DFT results

Within LDA, a neutral tantalum antisite on the titanium site in TiTaNbC3 (Cm, no. 8) (under +0.75% of biaxial strain in the (10-10) plane, 24-atom cell, from the pure elements) is found to have a formation energy of 0.49 eV.